{"compound": "La2PtO4", "space_group": "I4/mmm", "method": "r2SCAN", "single-crystal elastic constant C11 [GPa]": 321, "single-crystal elastic constant C12 [GPa]": 118, "single-crystal elastic constant C13 [GPa]": 68.4, "single-crystal elastic constant C33 [GPa]": 188, "single-crystal elastic constant C44 [GPa]": 38.8, "single-crystal elastic constant C66 [GPa]": 86.5}
{"compound": "NiInTeO6", "space_group": "P42nm", "method": "r2SCAN+U", "shear elastic modulus [GPa]": 44.2, "Young's modulus [GPa]": 122, "Poisson's ratio": 0.38, "crystal density [g/cm^3]": 6.45, "bulk modulus B [GPa]": 163, "universal elastic anisotropy (A_U)": 5.6}